Computed values

Within GGA-PBEsol, the tantalum niobium molybdenum silicide TaNbMoSi6 (P2) (+2% uniaxial deformation along [001]) is found to have a N(E) within ~0.2 eV of EF of 0.295 states/eV per atom, an E_strain of 5.499 meV atom⁻¹ and a σ (uniaxial, tension positive) of 6.420 GPa.
AuAlO2 (R-3m) (at 1.5 GPa) was studied in GGA-PBEsol (remark: doubtful), where its N(E) within ~0.2 eV of EF equals 0.057 states/eV per atom.
Within RPBE, PtCo3SiS2 (R-3m) (at 15 GPa) is found to have a N(E) within ~0.2 eV of EF of 0.878 states/eV per atom, a spin polarization ratio near the Fermi energy of 10.96 % and a maximum spin magnetic moment on a single atom of 0.433 μ_B.
Within r2SCAN meta-GGA, V2SbTe2 (P6_3/mmc) (fixed Ni2SbTe2 cell) is found to have a N(E) within ~0.2 eV of EF of 0.899 states/eV per atom, a spin polarization ratio near the Fermi energy of 83.10 % and a maximum spin magnetic moment on a single atom of 1.770 μ_B.
the Pd-Au-Sn compound Pd3Au3Sn2 (P-6m2) (fixed Ni3Au3Sn2 cell) was studied in optB86b-vdW, where its N(E) within ~0.2 eV of EF equals 0.362 states/eV per atom.
Within PBE+SOC, MoSi2-type AlAu2 (I4/mmm) is found to have a N(E) within ~0.2 eV of EF of 0.235 states/eV per atom and a mean Fermi speed of 11.45 10⁵ m/s.
Ge3C2 (Imm2) (at p = 16 GPa) was studied in DFT-LDA, where its N(E) within ~0.2 eV of EF equals 0.121 states/eV per atom.
Within GGA-PBE, RbLaTiNbO6 (F-43m) (fixed KLaTiNbO6 cell) is found to have a N(E) within ~0.2 eV of EF of 0.214 states/eV per atom.